{"formula": "orthorhombic Fe₅Sb₂As₂", "sg": "Imm2", "xc": "HSE06 hybrid DFT", "density of states within about 0.4 eV of the Fermi level [states/eV per atom]": 0.296, "spin polarisation near the Fermi level [%]": 5.09, "largest spin moment on one atom [μB]": 3.082}